Simulation summary

Calculations on the reaction MoCl5 → MoCl4* + Cl* at a full inhibitor layer of butanethiol (bound by BuSH → C4H9S* + ½ H2; 5.0 per nm²), less one molecule per cell, on Mo(110) with a (2×1) array of threefold-coordinated O adatoms at a coverage of 0.5 ML (A = 1.82 nm² per cell) with r²SCAN+rVV10 (remark: an unconfirmed saddle; the reference layer relaxed to a lower form) yield a Bader charge of the reacting O atom at the transition state of -1.06 e and a Bader charge of the reacting Cl atom at the transition state of -0.61 e. Calculations on tetrakis(ethylmethylamido)hafnium adsorbed on a full inhibitor layer of ethanol (bound by EtOH + OH* → C2H5O* + H2O; 5.9 per nm²) on a-HfO2 (6.7 OH/nm²) (10 Pa gas pressure, 1.19 nm² cell) with transition-state theory on ωB97M-V//r²SCAN+rVV10 (remark: not checked against measurements; crowded by its periodic images; one patch of a glass that a learned potential made; with estimated vibrations) yield a log10 of the equilibrium fractional coverage by the intact molecule, ignoring reactions (250 °C) of -7.1. Calculations on the reaction [C2H3O2]* + CoCp(CO)2 → [C2H3O2]Co(C5H5)(CO)* + CO (CoCp(CO)2 = dicarbonyl(cyclopentadienyl)cobalt) at a full inhibitor layer of acetic acid (bound by AcOH + OH* → C2H3O2* + H2O; 0.7 per nm²) on methylated a-SiO2 slab modeling SiOCH, bearing 2.8 Si-CH3 groups and 1.4 OH groups per nm² (10 Pa gas pressure, 1.45 nm² cell) with transition-state theory on r²SCAN+rVV10 (remark: not checked against measurements; one patch of a glass that a learned potential made; the slab may have a lower form; with estimated vibrations) yield a log10 of the net rate per site in s⁻¹, ignoring competing reactions (150 °C) of -19.1, a log10 of the net rate per site in s⁻¹, ignoring competing reactions (250 °C) of -15.7 and a log10 of the net rate per site in s⁻¹, ignoring competing reactions (350 °C) of -13.3. With transition-state theory on optB88-vdW//r²SCAN+rVV10, we obtain for tris(tert-butoxy)(hydroxy)silane adsorbed on a full inhibitor layer of butanethiol (bound by BuSH → C4H9S* + ½ H2; 5.7 per nm²), less one molecule per cell, on clean (0001) facet of Ru (A = 1.57 nm² per cell) (remark: not checked against measurements; with estimated vibrations) a log10 of the rate constant of molecular desorption in s⁻¹ (150 °C) of 8.6, a log10 of the rate constant of molecular desorption in s⁻¹ (250 °C) of 10.8 and a log10 of the rate constant of molecular desorption in s⁻¹ (350 °C) of 12.2. Calculations on the reaction Co(CO)3(NO) → Co(CO)3* + NO* on clean TiN(100) (10 Pa gas pressure, 1.16 nm² cell) with transition-state theory on optB88-vdW//r²SCAN+rVV10 (remark: r2SCAN+rVV10 missed its lab check on sticking probabilities; its electronic state is in doubt; the adsorbed molecule has a nearly broken bond; the saddle may be that of another motion; with estimated vibrations) yield a log10 of the rate constant of the reaction from the adsorbed state in s⁻¹ (250 °C) of 3.0. With r²SCAN+rVV10, we obtain for HfCl4 adsorbed on a full inhibitor layer of 1-octanethiol (bound by OctSH → C8H17S* + ½ H2; 6.1 per nm²), less one molecule per cell, on clean (110) facet of W (A = 1.48 nm² per cell) (remark: not checked against measurements) a molecular adsorption energy (negative if bound) of -0.34 eV. With transition-state theory on optB88-vdW//r²SCAN+rVV10, we obtain for tricarbonyl(trimethylenemethane)ruthenium adsorbed on a full inhibitor layer of acetylacetone (enol) (bound by Hacac → C5H7O2* + ½ H2; 2.7 per nm²), less one molecule per cell, on clean (111) facet of Cu (A = 1.48 nm² per cell) (remark: not checked against measurements; the inhibitors move aside, over an unknown barrier; with estimated vibrations) a log10 of the rate constant of molecular desorption in s⁻¹ (150 °C) of 11.1 and a log10 of the rate constant of molecular desorption in s⁻¹ (250 °C) of 12.5. With HSE06-D3(BJ)//r²SCAN+rVV10, we obtain for the reaction MoCl5 → MoCl4* + Cl* at a full inhibitor layer of acetic acid (bound by AcOH + OH* → C2H3O2* + H2O; 3.4 per nm²), less one molecule per cell, on amorphous WO3 with 4.1 OH/nm² (model of the native oxide on W) (A = 1.46 nm² per cell) (remark: not checked against measurements; a higher saddle may lie on the way; an unconfirmed saddle; one patch of a glass that a learned potential made) a transition-state energy (relative to the separated reactants) of -0.59 eV, an activation barrier (from the adsorbed state) of 0.63 eV and a shift of the transition-state energy by the inhibitor (inhibited less uninhibited surface, each at its best site) of 0.36 eV. Calculations on the reaction Hf(NMe2)4 → C8H23HfN4* + H* (by C-H scission, on the surface's metal atoms; Hf(NMe2)4 = tetrakis(dimethylamido)hafnium) at a full inhibitor layer of bis(dimethylamino)dimethylsilane (bound by SiMe2(NMe2)2 → SiC4H12N* + C2H6N*; 1.3 per nm²) on bare cubic TaN(100), distorted (1.54 nm² cell) with r²SCAN+rVV10 (remark: not checked against measurements; its electronic state is in doubt; the ideal slab's distortion is peculiar to this cell) yield a transition-state energy (relative to the separated reactants) of 0.46 eV, an activation barrier (from the adsorbed state) of 1.34 eV and a shift of the transition-state energy by the inhibitor (inhibited less uninhibited surface, each at its best site) of 3.89 eV. With transition-state theory on rev-vdW-DF2//r²SCAN+rVV10, we obtain for the reaction BuPO3H2* → BuPO3H2 at a full inhibitor layer of butylphosphonic acid (bound by BuPO3H2 + OH* → PC4H10O3* + H2O; 3.4 per nm²) on amorphous MoO3 with 4.1 OH per nm² (a model of molybdenum's native oxide) (1.46 nm² cell) (remark: r2SCAN+rVV10 missed its lab check on layers' densities and losses; from a constrained structure, not a true saddle; one patch of a glass that a learned potential made; with estimated vibrations) a log10 of the net rate per site in s⁻¹, ignoring competing reactions (150 °C) of -5.0, a log10 of the net rate per site in s⁻¹, ignoring competing reactions (250 °C) of -0.1, a log10 of the net rate per site in s⁻¹, ignoring competing reactions (350 °C) of 2.6 and a log10 of the net rate per site in s⁻¹, ignoring competing reactions (450 °C) of 4.2. With r²SCAN+rVV10, we obtain for the reaction Ru(dmbd)(CO)3 → Ru(dmbd)(CO)2* + CO (Ru(dmbd)(CO)3 = tricarbonyl(2,3-dimethylbutadiene)ruthenium) on non-crystalline Al2O3 with an areal fluorine density of 7.2 atoms nm⁻² (A = 1.11 nm² per cell) (remark: not checked against measurements; one patch of a glass that a learned potential made; the slab has a lower form) a reaction energy (from the separated reactants to the adsorbed products) of 0.17 eV, a reaction energy (from the separated reactants to the separated products) of 0.37 eV and a desorption energy of the gaseous product of 0.20 eV. With rev-vdW-DF2//r²SCAN+rVV10, we obtain for the reaction Ru(tmm)(CO)3 → Ru(tmm)(CO)2* + CO (Ru(tmm)(CO)3 = tricarbonyl(trimethylenemethane)ruthenium) on Si0.5Ge0.5(100) carrying OH on the Si and H on the Ge of each dimer, alternately on either side of the row (A = 1.22 nm² per cell) (remark: not checked against measurements; one random arrangement of the alloy) a reaction energy (from the separated reactants to the adsorbed products) of 0.71 eV, a reaction energy (from the separated reactants to the separated products) of 0.98 eV and a desorption energy of the gaseous product of 0.27 eV.